Within PBEsol+SOC, the (110) facet of ScNbCo₂ (P4/mmm) (6.4 Å slab) is found to have a D(E) averaged from about 0.2 eV below to about 0.2 eV above E_F of 0.728 states/eV per atom, a largest local magnetic moment (spin contribution) of 0.503 Bohr magnetons and a maximum magnitude of the site-projected orbital moment of 0.030 Bohr magnetons. The (101) facet of AgCuGa₄ (P4/mmm) (13.7 Å slab) was studied in DFT-PBEsol, where its D(E) averaged from about 0.2 eV below to about 0.2 eV above E_F equals 0.351 states/eV per atom. Within BEEF-vdW, the (110) facet of Nb₈Mo (I4/mmm) (13.8 Å slab) is found to have a D(E) averaged from about 0.2 eV below to about 0.2 eV above E_F of 1.318 states/eV per atom. Within TM, the (100) facet of PdCu₃ (I4/mmm) (9.2 Å slab) is found to have a D(E) averaged from about 0.2 eV below to about 0.2 eV above E_F of 0.300 states/eV per atom. Within hybrid DFT (HSE06), the (001) surface of RhIn4 (P4/mmm) (12.0 Å film) (remark: doubtful) is found to have a D(E) averaged from about 0.2 eV below to about 0.2 eV above E_F of 0.377 states/eV per atom. Within DFT-PBEsol, Ta₂CrS₅Se (Cm) is found to have a D(E) averaged from about 0.2 eV below to about 0.2 eV above E_F of 0.416 states/eV per atom, a DOS spin polarization near E_F of -95.26 % and a largest local magnetic moment (spin contribution) of 2.182 Bohr magnetons. The (101̄1) facet of In₂Au₂Sn (P3̄m1) (10.1 Å slab) was studied in DFT (r2SCAN), where its D(E) averaged from about 0.2 eV below to about 0.2 eV above E_F equals 0.404 states/eV per atom. Ta₃WMo (C2/m) was studied in hybrid DFT (HSE06), where its D(E) averaged from about 0.2 eV below to about 0.2 eV above E_F equals 0.629 states/eV per atom. A (001) film of ThC (about 8 Å thick, with Y for the outermost Th) was studied in PBEsol+SOC, where its D(E) averaged from about 0.2 eV below to about 0.2 eV above E_F equals 0.540 states/eV per atom. Within HSEsol, the (001) surface of V2Rh3 (Immm) (13.7 Å film) is found to have a D(E) averaged from about 0.2 eV below to about 0.2 eV above E_F of 0.676 states/eV per atom. The (112̄0) facet of LiRuO₃ (R3̄c) (5.1 Å slab) was studied in hybrid DFT (HSE06), where its D(E) averaged from about 0.2 eV below to about 0.2 eV above E_F equals 0.274 states/eV per atom. Ti₅Mn₄Co (P4/mmm) was studied in BLYP, where its D(E) averaged from about 0.2 eV below to about 0.2 eV above E_F equals 0.897 states/eV per atom, its DOS spin polarization near E_F equals -48.61 % and its largest local magnetic moment (spin contribution) equals 1.107 Bohr magnetons. The (101) facet of SrNi₂Si₂ (I4/mmm) (11.2 Å slab) was studied in HISS, where its D(E) averaged from about 0.2 eV below to about 0.2 eV above E_F equals 0.406 states/eV per atom. The (110) surface of Hf5NbFe4 (P4/mmm) (4.4 Å film) was studied in DFT-PBEsol (remark: doubtful), where its D(E) averaged from about 0.2 eV below to about 0.2 eV above E_F equals 1.190 states/eV per atom. Within hybrid DFT (HSE06), a (100) surface slab of VGeSb (about 7 Å thick, orientation given in the ordered crystal's axes, with tantalum in place of the outermost vanadium) is found to have a D(E) averaged from about 0.2 eV below to about 0.2 eV above E_F of 0.576 states/eV per atom. A (110) surface slab of MgTaPt₂ (thickness: approx. 12 Å) was studied in DFT-PBEsol, where its D(E) averaged from about 0.2 eV below to about 0.2 eV above E_F equals 0.612 states/eV per atom. Within DFT (LDA), B19 WIr (Pmma) is found to have a D(E) averaged from about 0.2 eV below to about 0.2 eV above E_F of 0.619 states/eV per atom and a mean Fermi velocity ⟨v_F⟩ of 5.853 10⁵ m/s. Within mBEEF, ZrInSn₂ (P4/mmm) is found to have a D(E) averaged from about 0.2 eV below to about 0.2 eV above E_F of 0.537 states/eV per atom and a mean Fermi velocity ⟨v_F⟩ of 5.444 10⁵ m/s. Within DFT-PBEsol, the (001) facet of TaNb₅Mo₆ (Immm) (13.5 Å slab) is found to have a D(E) averaged from about 0.2 eV below to about 0.2 eV above E_F of 0.853 states/eV per atom. Within DFT-PBEsol, the (100) facet of Y₂Ni₂Sn (P4/mbm) (3.6 Å slab) is found to have a D(E) averaged from about 0.2 eV below to about 0.2 eV above E_F of 0.836 states/eV per atom. The (110) surface of Hf4FeSi (P4/mcc) (9.0 Å film) was studied in HSE12s, where its D(E) averaged from about 0.2 eV below to about 0.2 eV above E_F equals 0.705 states/eV per atom. Within DFT-PBEsol, a (0001) surface slab of Pt₃Zn₂ (~11 Å thick ({111} of the parent cubic lattice), outermost Pt replaced by Ni) is found to have a D(E) averaged from about 0.2 eV below to about 0.2 eV above E_F of 0.737 states/eV per atom. The (010) facet of Ba₂SrAg (Pnma) (11.1 Å slab) was studied in DFT (r2SCAN), where its D(E) averaged from about 0.2 eV below to about 0.2 eV above E_F equals 1.408 states/eV per atom. Within DFT (r2SCAN), the (101) facet of Hf₅N₄ (I4/m) (11.5 Å slab) is found to have a D(E) averaged from about 0.2 eV below to about 0.2 eV above E_F of 0.437 states/eV per atom. Within WC, the (110) facet of Ti₃W₂Zn (P4/mmm) (4.5 Å slab) is found to have a D(E) averaged from about 0.2 eV below to about 0.2 eV above E_F of 1.465 states/eV per atom. HfNbTi₃C₅ (I4mm) was studied in hybrid DFT (HSE06), where its D(E) averaged from about 0.2 eV below to about 0.2 eV above E_F equals 0.167 states/eV per atom. Within r2SCAN+SOC, the (0001) facet of Y₂Pt₆Si (R3̄m) (11.5 Å slab) is found to have a D(E) averaged from about 0.2 eV below to about 0.2 eV above E_F of 0.391 states/eV per atom. Within DFT (r2SCAN), the (101̄0) facet of Sr₃PdSn₃Bi₂ (P6̄2m) (14.1 Å slab) is found to have a D(E) averaged from about 0.2 eV below to about 0.2 eV above E_F of 0.280 states/eV per atom. Within MS-PBEl, the (112̄0) facet of Co₃Al (P6̄m2) (7.7 Å slab) is found to have a D(E) averaged from about 0.2 eV below to about 0.2 eV above E_F of 0.686 states/eV per atom, a DOS spin polarization near E_F of -28.58 % and a largest local magnetic moment (spin contribution) of 2.018 Bohr magnetons. The (112̄0) facet of HfZrCS (R3m) (6.7 Å slab) was studied in DFT (r2SCAN), where its D(E) averaged from about 0.2 eV below to about 0.2 eV above E_F equals 0.421 states/eV per atom. Within rVV10, ZrVSe₄ (P2/m) is found to have a D(E) averaged from about 0.2 eV below to about 0.2 eV above E_F of 0.542 states/eV per atom, a DOS spin polarization near E_F of 76.79 %, a VRH shear modulus G of 22.31 GPa, an isotropic Young's modulus in the Voigt–Reuss–Hill (VRH) scheme of 56.18 GPa, a largest local magnetic moment (spin contribution) of 1.259 Bohr magnetons and a Poisson's ratio (Voigt–Reuss–Hill average) of 0.259. Within mBEEF, the (100) surface of SrPdAl3 (I4mm) (6.5 Å film) (remark: doubtful) is found to have a D(E) averaged from about 0.2 eV below to about 0.2 eV above E_F of 0.467 states/eV per atom.